PBEsol ΔSCF on r2SCAN+rVV10 geometries predicts that a surface Ta atom (bonded to H and 5 N; 0.5 Å below the adsorbate-free surface's top heavy atom) beside reacted AsH3 (split into AsH2 (on Ta) and H (on Ta)) on distorted, bare (100) slab of cubic TaN (coverage 0.65 per nm²) (remark: its lab check passed, but had no case like this; the thin slab distorts; the surface is metastable, as it has a lower form; the slab is probably too thin, so it may be 0.4 eV off; its calibration, in a metal, may not carry over; other products may be lower) has a core-level Ta 4f7/2 binding energy (from the Fermi level, calibrated to one measured line) of 23.60 eV.